Calculations on monoclinic Al₇Zn₈GeSiP₇S₈ (space group Cm) with r2SCANh yield a volume of 20 Å³ per atom. Calculations on monoclinic WTe₂ (space group C2/m) with r2SCAN+rVV10 yield a volume of 26 Å³ per atom.